Computed values

[MACE-MPA-0 (machine-learned potential)] InSn2N in P63/mmc: formation energy = 0.31 eV/atom
[PBE] tetragonal ordered MgS0.6Te0.4 in I-4m2: formation energy = -1.16 eV/atom
[PBE] hexagonal K2SeO in P-6m2: formation energy = -0.88 eV/atom
[SevenNet-l3i5 (machine-learned potential)] cubic BaSrHfPbO6 in F-43m: formation energy = -2.52 eV/atom